Simulation summary

At the HSE06+D3(BJ) level, ordered In₀.₅Al₀.₂₅Ga₀.₂₅S₀.₂₅Se₀.₇₅ (space group #6) shows a formation energy from the elements of -0.70 eV atom⁻¹. According to PBEsol, a neutral In-on-Ni antisite (InNi) in Au₂InNi (space group #123) (32-atom cell, from the pure elements) has a formation enthalpy of 0.60 eV. At the r2SCAN level, a neutral Nb-site vacancy (VNb) in a sheet of InNbO₃ (30-atom cell) (remark: doubtful) shows an E_vac − E_VBM of 5.97 eV. At the LDA level, Ga substituting for Zn in Mg3Cd2ZnS6 (space group P3m1) (1 in 4) (remark: doubtful: it includes the strain energy of another functional's geometry) shows an energy of substitution of 1.14 eV. According to vdW-DF3-opt1, a neutral As-on-Sb antisite (AsSb) in ordered InP₀.₂₅As₀.₂₅Sb₀.₅ (space group #121) (32-atom cell, from the pure elements) (remark: doubtful: it includes the strain energy of another functional's geometry) has a formation enthalpy of -0.28 eV. According to BEEF-vdW, a Si-on-Ga substitution (SiGa) in AlGaHf (space group #129) (1 in 8) has an electronic DOS in a window of about ±0.4 eV centered on the Fermi energy of 0.414 states/eV per atom. According to PBEsol, Mo₂NiRu₃(112̄0) (space group #156) (5.4 Å film) has an electron work function of 4.45 eV. At the PBEsol level, a W-on-Hf substitution (WHf) in CHfTeZr (space group #164) (1 in 8) shows an electronic DOS in a window of about ±0.4 eV centered on the Fermi energy of 0.292 states/eV per atom.